Within LAK with a full core hole on r2SCAN geometries, an O atom (neighbours Ga at 1.83 Å (which has 4 O), Zn at 2.00 Å (4 O), In at 2.06 Å (5 O)) in amorphous InGaZnO4 of low density (4.75 g/cm³) (defect-free, quenched sample 7, 1 eV broadening, energy scale calibrated to ZnO's measured peak) (remark: not checked against measurements; a learned potential made the glass) is found to have a peak photoabsorption cross section in the single-peaked O K-edge spectrum of 1.17 Mb.